Computed values

With DD-RSH-CAM, we obtain for SrPb2Se3 in Immm a computed minimum vertical band gap of 1.950 eV.